DFT results

At the transition-state theory on optB88-vdW//r²SCAN+rVV10 level, tetrakis(dimethylamido)hafnium adsorbed on a full inhibitor layer of 1,2-ethanedithiol (bound by ethanedithiol → C2H5S2* + ½ H2; 3.2 per nm²), less one molecule per cell, on bare ruthenium(0001) (cell footprint 1.57 nm², gas pressure set to 10 Pa) (remark: not checked against measurements; with estimated vibrations) shows a log10 of the equilibrium fractional coverage by the intact molecule, ignoring reactions (250 °C) of -3.8.

According to transition-state theory on optB88-vdW//r²SCAN+rVV10, bis(ethylcyclopentadienyl)ruthenium adsorbed on a full inhibitor layer of (dimethylamino)trimethylsilane (bound by SiMe3(NMe2) + H* → SiC3H9* + C2H7N; 3.1 per nm²) on hydroxylated monoclinic HfO$_2$($\bar{1}$11) slab with a terminal OH density of 2.3 nm⁻² and a bridging OH density of 2.3 nm⁻² (cell footprint 1.31 nm², gas pressure set to 10 Pa) (remark: not checked against measurements; crowded by its periodic images; with estimated vibrations) has a log10 of the equilibrium fractional coverage by the intact molecule, ignoring reactions (250 °C) of -6.9.

According to transition-state theory on HSE06-D3(BJ)//r²SCAN+rVV10, tricarbonyl(trimethylenemethane)ruthenium adsorbed on a full inhibitor layer of octylphosphonic acid (bound by OctPO3H2 + OH* → PC8H18O3* + H2O; 4.1 per nm²), less one molecule per cell, on amorphous SiO2 with 4.1 OH per nm² (1.45 nm² cell, gas at 10 Pa) (remark: not checked against measurements; one patch of a glass that a learned potential made; the reference layer relaxed to a lower form; the slab has a lower form; with estimated vibrations) has a log10 of the equilibrium fractional coverage by the intact molecule, ignoring reactions (250 °C) of -9.3.

According to transition-state theory on optB88-vdW//r²SCAN+rVV10, W(CO)6 adsorbed on a full inhibitor layer of (dimethylamino)trimethylsilane (bound by SiMe3(NMe2) → SiC5H14N* + ½ H2; 2.0 per nm²) on bare W(110) (1.48 nm² cell, gas at 10 Pa) (remark: not checked against measurements; with estimated vibrations) has a log10 of the equilibrium fractional coverage by the intact molecule, ignoring reactions (250 °C) of -7.6.

At the transition-state theory on rev-vdW-DF2//r²SCAN+rVV10 level, bis(ethylcyclopentadienyl)ruthenium adsorbed on a full inhibitor layer of phenylphosphonic acid (bound by PhPO3H2 → PC6H6O3* + ½ H2; 4.5 per nm²) on bare TiN(100) (1.78 nm² cell, gas at 10 Pa) (remark: not checked against measurements; its electronic state is in doubt; with estimated vibrations) shows a log10 of the equilibrium fractional coverage by the intact molecule, ignoring reactions (250 °C) of -8.7.

According to transition-state theory on r²SCAN+rVV10, tricarbonyl(trimethylenemethane)ruthenium adsorbed on bare copper(100) (cell footprint 1.01 nm², gas pressure set to 10 Pa) (remark: the adsorbed molecule has a nearly broken bond) has a log10 of the equilibrium fractional coverage by the intact molecule, ignoring reactions (250 °C) of 0.0.